Calculated properties

## Sb$_{16}$Te$_{3}$ (space group R$\bar{3}$m), (0001) in-plane biaxial strain of +3%, no out-of-plane cell relaxation
PBE+D3(BJ) results
mean nearest-neighbour (NN) spacing: 3.002 Å
minimum distance from Te to its nearest neighbors: 3.054 Å
largest Te–ligand distance in the first coordination shell: 3.199 Å

## chalcopyrite ZnSiP$_{2}$ (space group I$\bar{4}$2d), fixed ZnGeP$_{2}$ cell
GLLB-SC results
harmonic average of the effective mass of holes over crystal directions: 0.293 m0
experiment: unstrained ZnSiP2 (I-42d): hole mass = 0.4 m_e

## zincite (ZnO), uniaxial ε_[0001] = +2%, ε$_{⊥}$ = 0
DFT-PBE results
remark: doubtful
static relative permittivity: 12
experiment: unstrained ZnO (P63mc): static permittivity = 9 (300 K, bulk)

## ordered ZnSn$_{0.5}$Ge$_{0.5}$O$_{3}$ (space group R3)
SevenNet-0 (machine-learned potential) results
C$_{44}$: 13.57 GPa
isotropic Poisson ratio (VRH): 0.405
polycrystalline longitudinal elastic wave velocity v$_{l}$: 5.444 km s⁻¹
v$_{t}$ (polycrystal): 2.176 km s⁻¹
Debye temperature Θ$_{D}$ from the average sound velocity: 328.7 K